Computed values

With DFT-PBEsol, we obtain for ordered Mg0.75Cd0.25F2 [Cmmm] (+1.5% uniaxial strain parallel to [100]) an energy relative to the unstrained cell of 1.215 meV/atom and a uniaxial stress, positive in tension of 2.219 GPa.

With EAM (force field), we obtain for Au3Cu2Ag3 [P-4m2] (+1.5% biaxial strain parallel to (001)) an energy relative to the unstrained cell of 2.147 meV/atom and a mean in-plane stress, positive in tension of 1.381 GPa.

With PET-OMAD-S (machine-learned potential), we obtain for TaTiRe2 [P2/m] ((001) in-plane biaxial strain of -1.5%, no out-of-plane cell relaxation) an energy relative to the unstrained cell of 12.39 meV/atom and a mean in-plane stress, positive in tension of -8.925 GPa.

With SevenNet-0+D3(BJ) (machine-learned potential), we obtain for BiSb3SeTe5 [Cm] (+2.4% biaxial strain parallel to (010)) an energy relative to the unstrained cell of 5.707 meV/atom and a mean in-plane stress, positive in tension of 1.137 GPa.

With EAM (force field), we obtain for FeCo5 [P2/m] (applied [010]–[001] shear of +1.2%) an energy relative to the unstrained cell of 0.124 meV/atom and a shear stress of 0.543 GPa.

With DFT-r2SCAN, we obtain for ScCu2InO4 [C2/m] (+3% biaxial strain in the (010) plane, other dimensions held) an energy relative to the unstrained cell of 25.87 meV/atom and a mean in-plane stress, positive in tension of 10.04 GPa.

Calculations on fresnoite (Ba2TiSi2O8) (+3% biaxial strain parallel to (001)) with MACE-MPA-0 (machine-learned potential) yield an energy relative to the unstrained cell of 18.03 meV/atom and a mean in-plane stress, positive in tension of 6.205 GPa.

With DFT-PBE, we obtain for wurtzite zinc(II) oxide (applied [0001]–[11-20] shear of +5.4%) an energy relative to the unstrained cell of 4.165 meV/atom and a shear stress of 1.984 GPa.

Calculations on B-niobium(V) oxide [C2/c] (+2% uniaxial strain parallel to [010]) with CHGNet 0.3.0 (machine-learned potential) yield an energy relative to the unstrained cell of 1.555 meV/atom and a uniaxial stress, positive in tension of 1.862 GPa.

Calculations on Ag2Cu3Se4 [P-43m] (+0.8% biaxial strain in the (001) plane) with DFT (LDA) yield an energy relative to the unstrained cell of 0.349 meV/atom and a mean in-plane stress, positive in tension of 0.277 GPa.

Calculations on 2H-tungsten diselenide ((0001) in-plane biaxial strain of +1.6%, no out-of-plane cell relaxation) with PBE+D3(BJ) yield an energy relative to the unstrained cell of 7.111 meV/atom and a mean in-plane stress, positive in tension of 3.557 GPa.

With r²SCAN+rVV10, we obtain for wurtzite cadmium telluride [P6_3mc] (+1.6% biaxial strain parallel to (0001)) an energy relative to the unstrained cell of 3.563 meV/atom and a mean in-plane stress, positive in tension of 1.123 GPa.

Calculations on In3GaN3As [P3m1] (-1% biaxial strain parallel to (11-20)) with GFN1-xTB (tight binding) yield an energy relative to the unstrained cell of 1.377 meV/atom and a mean in-plane stress, positive in tension of -1.234 GPa.

With DFT-PBEsol, we obtain for potassium hexabromoselenate (K2SeBr6) [Fm-3m] (+2.25% biaxial strain parallel to (001)) an energy relative to the unstrained cell of 1.636 meV/atom and a mean in-plane stress, positive in tension of 0.369 GPa.

Calculations on Mg2ZnO3 [P-3m1] (-3% uniaxial strain parallel to [0001]) with DFT-PBE yield an energy relative to the unstrained cell of 7.959 meV/atom and a uniaxial stress, positive in tension of -8.408 GPa.

Calculations on WMoO6 [Pmm2] (-4.5% biaxial strain in the (001) plane) with DFT (LDA) yield an energy relative to the unstrained cell of 78.16 meV/atom and a mean in-plane stress, positive in tension of -18.41 GPa.

With CHGNet 0.3.0 (machine-learned potential), we obtain for ordered Ge0.375Si0.625 [P3m1] (applied [1-100]–[0001] shear of +2.25%) an energy relative to the unstrained cell of 0.368 meV/atom and a shear stress of 0.218 GPa.

Calculations on niobium phosphide (NbP) [I4_1md] (+1.5% biaxial strain parallel to (100)) with DFT-PBE yield an energy relative to the unstrained cell of 6.875 meV/atom and a mean in-plane stress, positive in tension of 4.456 GPa.

Calculations on SnGe7Si4 [Cm] (-0.75% biaxial strain parallel to (010)) with GFN1-xTB (tight binding) yield an energy relative to the unstrained cell of 1.168 meV/atom and a mean in-plane stress, positive in tension of -1.023 GPa.

Calculations on Zr2TiTaSi8 [P2] (applied [100]–[010] shear of +3.38%) with MACE-MPA-0 (machine-learned potential) yield an energy relative to the unstrained cell of 4.128 meV/atom and a shear stress of 2.569 GPa.

With MACE-MPA-0+D3(BJ) (machine-learned potential), we obtain for InGaAlSb3 [P3m1] (applied [1-100]–[0001] shear of +2.25%) an energy relative to the unstrained cell of 0.914 meV/atom and a shear stress of 0.427 GPa.

Calculations on MnP-type NiSi [Pnma] (+3% biaxial strain in the (001) plane) with PET-OMat-S (machine-learned potential) yield an energy relative to the unstrained cell of 15.18 meV/atom and a mean in-plane stress, positive in tension of 6.494 GPa.

With DFT (LDA), we obtain for rutile stannic oxide (applied [100]–[001] shear of +0.75%) (remark: doubtful: it includes the strain energy of another functional's geometry) an energy relative to the unstrained cell of 0.178 meV/atom.

With SevenNet-0+D3(BJ) (machine-learned potential), we obtain for wurtzite magnesium telluride (-1.2% biaxial strain parallel to (0001)) an energy relative to the unstrained cell of 1.577 meV/atom and a mean in-plane stress, positive in tension of -0.709 GPa.